1. tetragonal AlZn2CuTe4 (I-42m), T = 600 K: r2SCAN+rVV10 grain-interior phonon thermal conductivity parallel to a at 100 nm grain size 2.8 W/m-K, single-grain lattice thermal conductivity κl (b axis, 100 nm grain) 2.8 W/m-K, c-axis lattice thermal conductivity of a single 100 nm grain 2.6 W/m-K
2. B2 FeCo (Pm-3m): r²SCAN αV/3 at 300 K 8.0 ×10⁻⁶ K⁻¹, linear thermal expansivity α averaged over the range 300–1000 K 8.5 ×10⁻⁶ K⁻¹, direction-averaged linear thermal expansivity at 300 K from a full quasi-harmonic calculation 8.3 ×10⁻⁶ K⁻¹, thermal expansivity due to electrons -0.1 ×10⁻⁶ K⁻¹, average Gruneisen parameter at 300 K 1.43, thermal pressure coefficient γV at 300 K 4.7 MPa/K
3. tetragonal ZnCuY2As2O2 (P-4m2): r²SCAN mean onsite force constant of the yttrium atoms 190 N/m, mean onsite force constant of the copper atoms 59 N/m, mean onsite force constant of the zinc atoms 88 N/m, mean onsite force constant of the arsenic atoms 113 N/m, mean onsite force constant of the oxygen atoms 188 N/m
4. tetragonal Bi2Sr3BaO (I4mm), n-type carriers: HSE06 with spin–orbit coupling peak relaxation-time-normalized power factor at 900 K with S at least 100 μV K⁻¹ in absolute value 12 ×10¹⁰ W/(m K² s)